DFT results

compound; symmetry; method; result
BaYPt; P4/nmm; DFT-r2SCAN; "principal component of the electric field gradient at the barium site -2.83 ×10²¹ V/m²; Ba quadrupolar asymmetry parameter η_Q 0.00; modulus of the barium nuclear quadrupole coupling e²Qq/h 16.1 MHz; highest NQR transition frequency for Ba 8.07 MHz; principal component of the electric field gradient at the yttrium site 4.80 ×10²¹ V/m²; Y quadrupolar asymmetry parameter η_Q 0.00"
Ba₅As; C2/m; DFT-r2SCAN; "principal component of the electric field gradient at the arsenic site 5.93 ×10²¹ V/m²; As quadrupolar asymmetry parameter η_Q 0.86; modulus of the arsenic nuclear quadrupole coupling e²Qq/h 44.6 MHz; highest NQR transition frequency for As 24.9 MHz"
Sr₆Ca₂La; P1̄; DFT-r2SCAN; "principal component of the electric field gradient at the lanthanum site 1.29 ×10²¹ V/m²; La quadrupolar asymmetry parameter η_Q 0.79; modulus of the lanthanum nuclear quadrupole coupling e²Qq/h 6.43 MHz; highest NQR transition frequency for La 1.29 MHz"
MgHfN₂; Pnma; DFT-r2SCAN; "principal component of the electric field gradient at the magnesium site 0.70 ×10²¹ V/m²; Mg quadrupolar asymmetry parameter η_Q 0.71; modulus of the magnesium nuclear quadrupole coupling e²Qq/h 3.38 MHz; highest NQR transition frequency for Mg 0.938 MHz; principal component of the electric field gradient at the hafnium site 6.97 ×10²¹ V/m²; Hf quadrupolar asymmetry parameter η_Q 1"
Sc6MgAl2; P42/mnm; DFT-r2SCAN; "principal component of the electric field gradient at the magnesium site -1.82 ×10²¹ V/m²; Mg quadrupolar asymmetry parameter η_Q 0.41; modulus of the magnesium nuclear quadrupole coupling e²Qq/h 8.77 MHz; highest NQR transition frequency for Mg 2.55 MHz; principal component of the electric field gradient at the aluminum site -0.21 ×10²¹ V/m²; Al quadrupolar asymmetry parameter η_Q 0.41"
BaTm₂Se₄; Pnma; r²SCAN+rVV10; "principal component of the electric field gradient at the barium site 3.51 ×10²¹ V/m²; Ba quadrupolar asymmetry parameter η_Q 0.50; modulus of the barium nuclear quadrupole coupling e²Qq/h 20.0 MHz; highest NQR transition frequency for Ba 10.4 MHz"
Rb₂SrU₂S₇; I4/mmm; r²SCAN+rVV10; "principal component of the electric field gradient at the rubidium site -0.35 ×10²¹ V/m²; Rb quadrupolar asymmetry parameter η_Q 0.03; modulus of the rubidium nuclear quadrupole coupling e²Qq/h 1.14 MHz; highest NQR transition frequency for Rb 0.570 MHz; principal component of the electric field gradient at the strontium site -0.26 ×10²¹ V/m²; Sr quadrupolar asymmetry parameter η_Q 0.02"
Ba₂RhSb; Amm2; r²SCAN+rVV10; "principal component of the electric field gradient at the rhodium site -14.3 ×10²¹ V/m²; Rh quadrupolar asymmetry parameter η_Q 0.02; principal component of the electric field gradient at the antimony site -6.24 ×10²¹ V/m²; Sb quadrupolar asymmetry parameter η_Q 0.28; modulus of the antimony nuclear quadrupole coupling e²Qq/h 82.0 MHz; highest NQR transition frequency for Sb 24.2 MHz"
LiSrNb₂O₆F; I4̄m2; DFT-r2SCAN; "principal component of the electric field gradient at the fluorine site 2.95 ×10²¹ V/m²; F quadrupolar asymmetry parameter η_Q 0.00"
Na2CeCl5; Cmcm; r²SCAN+U; "principal component of the electric field gradient at the sodium site 0.155 ×10²¹ V/m²; Na quadrupolar asymmetry parameter η_Q 0.40; modulus of the sodium nuclear quadrupole coupling e²Qq/h 0.389 MHz; highest NQR transition frequency for Na 0.200 MHz"
Rb₂Y₂PaSe₆; C2/m; r²SCAN+rVV10; "principal component of the electric field gradient at the rubidium site -4.44 ×10²¹ V/m²; Rb quadrupolar asymmetry parameter η_Q 0.05; modulus of the rubidium nuclear quadrupole coupling e²Qq/h 14.3 MHz; highest NQR transition frequency for Rb 7.16 MHz; principal component of the electric field gradient at the yttrium site 1.44 ×10²¹ V/m²; Y quadrupolar asymmetry parameter η_Q 0.21"
PbGeTe₂; R3̄m; r²SCAN+rVV10; "principal component of the electric field gradient at the tellurium site 0.017 ×10²¹ V/m²; Te quadrupolar asymmetry parameter η_Q 0.00"
LaYPd₄Al₂; P6̄m2; DFT-r2SCAN; "principal component of the electric field gradient at the lanthanum site -13.5 ×10²¹ V/m²; La quadrupolar asymmetry parameter η_Q 0.00; modulus of the lanthanum nuclear quadrupole coupling e²Qq/h 67.4 MHz; highest NQR transition frequency for La 14.4 MHz; principal component of the electric field gradient at the yttrium site -5.02 ×10²¹ V/m²; Y quadrupolar asymmetry parameter η_Q 0.00"
KTl2LaBr6; P21/c; r²SCAN+rVV10; "principal component of the electric field gradient at the lanthanum site 1.26 ×10²¹ V/m²; La quadrupolar asymmetry parameter η_Q 0.72; modulus of the lanthanum nuclear quadrupole coupling e²Qq/h 6.25 MHz; highest NQR transition frequency for La 1.27 MHz"
Ba₆Rh₂Ag; C2/m; DFT-r2SCAN; "principal component of the electric field gradient at the rhodium site 2.94 ×10²¹ V/m²; Rh quadrupolar asymmetry parameter η_Q 0.42; principal component of the electric field gradient at the silver site -7.41 ×10²¹ V/m²; Ag quadrupolar asymmetry parameter η_Q 0.60"
Ag₇MnF₁₂; P1̄; r²SCAN+U; "principal component of the electric field gradient at the manganese site 1.11 ×10²¹ V/m²; Mn quadrupolar asymmetry parameter η_Q 0.69; modulus of the manganese nuclear quadrupole coupling e²Qq/h 8.88 MHz; highest NQR transition frequency for Mn 2.47 MHz"